formula & case & theory & remark & half the slab's total excess 2D stress along the 7.11 Å lattice vector (tensile positive) [N/m] & absolute off-diagonal in-plane component of the excess stress tensor per face, with one axis along the 7.11 Å cell edge [N/m] \\
\hline
polar o-phase (Pca21) HfO2 (111) film with 5 layers of metal ions and vacuum on both sides & P ∥ c, 1 O²⁻ per 45 Å² moved from the −P face to the +P face & r2SCAN+rVV10 & not checked against measurements; includes the effect of the field from its faces' net charge & 5.80 & 0.35 \\